- Zr6Ti12O (R-3m): phonons alone in r2SCAN, at 300 K conduction-electron mean free path at room temperature calculated with r2SCAN plus any correction for spin-orbit interaction 1.8 nm, electron-phonon resistivity ρe-ph at room temperature 119.42 μΩ-cm
- BaMg2Ag3 (Cmcm): phonons alone in r2SCAN, at 300 K conduction-electron mean free path at room temperature calculated with r2SCAN plus any correction for spin-orbit interaction 6.9 nm, phonon contribution to the electrical resistivity at room temperature at the r2SCAN level, with any spin-orbit coupling (SOC) correction included 32.03 μΩ-cm
- Zr4WN4 (I4/m): the Boltzmann equation for a metal (on r2SCAN's electron-phonon coupling, with PBEsol's spin-orbit correction) conduction-electron mean free path at room temperature calculated with r2SCAN plus any correction for spin-orbit interaction 7.8 nm, phonon contribution to the electrical resistivity at room temperature at the r2SCAN level, with any spin-orbit coupling (SOC) correction included 32.85 μΩ-cm, ρ(300 K) for 8 nm × 8 nm wire (r2SCAN, SOC-corrected where applicable) 45.8 μΩ-cm, τ_Drude (300 K, r2SCAN, SOC-corrected where applicable) 10.6 fs, resistivity anisotropy ρ_max/ρ_min 2.27, phonon-limited resistivity along the most conductive direction at room temperature 26.73 μΩ-cm
- VRh2 (Pnma): phonons alone in r2SCAN, at 300 K conduction-electron mean free path at room temperature calculated with r2SCAN plus any correction for spin-orbit interaction 2.2 nm, electron-phonon resistivity ρe-ph at room temperature 75.77 μΩ-cm
- Sc2AlSi (Amm2): phonons alone in r2SCAN, at 300 K conduction-electron mean free path at room temperature calculated with r2SCAN plus any correction for spin-orbit interaction 7.0 nm, phonon contribution to the electrical resistivity at room temperature at the r2SCAN level, with any spin-orbit coupling (SOC) correction included 26.08 μΩ-cm
- YZr4Ru5 (P4/mmm): phonons alone in r2SCAN, at 300 K conduction-electron mean free path at room temperature calculated with r2SCAN plus any correction for spin-orbit interaction 33.8 nm, electron-phonon resistivity ρe-ph at room temperature 6.10 μΩ-cm
- Hf2ZrC3 (P-3m1): the Boltzmann equation for a metal (on r2SCAN's electron-phonon coupling, with PBEsol's spin-orbit correction) conduction-electron mean free path at room temperature calculated with r2SCAN plus any correction for spin-orbit interaction 25.0 nm, phonon contribution to the electrical resistivity at room temperature at the r2SCAN level, with any spin-orbit coupling (SOC) correction included 15.10 μΩ-cm, ρ(300 K) for 8 nm × 8 nm wire (r2SCAN, SOC-corrected where applicable) 58.0 μΩ-cm, τ_Drude (300 K, r2SCAN, SOC-corrected where applicable) 29.2 fs, ratio of worst-direction to best-direction resistivity in r2SCAN, after any SOC correction 1.00, lowest principal value of ρe-ph at room temperature from r2SCAN with any correction for spin-orbit interaction 15.10 μΩ-cm
- vasilite (Pd16S7): phonons alone in r2SCAN, at 300 K conduction-electron mean free path at room temperature calculated with r2SCAN plus any correction for spin-orbit interaction 1.9 nm, electron-phonon resistivity ρe-ph at room temperature 187.29 μΩ-cm
- Pd5HgZn2 (I4/mmm): the Boltzmann equation for a metal (on r2SCAN's electron-phonon coupling, with PBEsol's spin-orbit correction) conduction-electron mean free path at room temperature calculated with r2SCAN plus any correction for spin-orbit interaction 25.5 nm, phonon contribution to the electrical resistivity at room temperature at the r2SCAN level, with any spin-orbit coupling (SOC) correction included 8.25 μΩ-cm, ρ(300 K) for 8 nm × 8 nm wire (r2SCAN, SOC-corrected where applicable) 29.4 μΩ-cm, Drude relaxation time at room temperature 32.0 fs, ratio of worst-direction to best-direction resistivity in r2SCAN, after any SOC correction 1.54, lowest principal value of ρe-ph at room temperature from r2SCAN with any correction for spin-orbit interaction 7.28 μΩ-cm
- Hf4RhHg (P4/mmm): the Boltzmann equation for a metal (on r2SCAN's electron-phonon coupling, with PBEsol's spin-orbit correction) conduction-electron mean free path at room temperature calculated with r2SCAN plus any correction for spin-orbit interaction 5.0 nm, electron-phonon resistivity ρe-ph at room temperature 33.53 μΩ-cm, ρ(300 K) for 8 nm × 8 nm wire (r2SCAN, SOC-corrected where applicable) 35.7 μΩ-cm, τ_Drude (300 K, r2SCAN, SOC-corrected where applicable) 10.6 fs, ratio of worst-direction to best-direction resistivity in r2SCAN, after any SOC correction 2.94, lowest principal value of ρe-ph at room temperature from r2SCAN with any correction for spin-orbit interaction 26.15 μΩ-cm
- Ti4ZnGa3 (Fmmm): phonons alone in r2SCAN, at 300 K conduction-electron mean free path at room temperature calculated with r2SCAN plus any correction for spin-orbit interaction 5.3 nm, phonon contribution to the electrical resistivity at room temperature at the r2SCAN level, with any spin-orbit coupling (SOC) correction included 23.68 μΩ-cm
- Ti2Rh6B (Fm-3m): phonons alone in r2SCAN, at 300 K conduction-electron mean free path at room temperature calculated with r2SCAN plus any correction for spin-orbit interaction 7.1 nm, electron-phonon resistivity ρe-ph at room temperature 17.63 μΩ-cm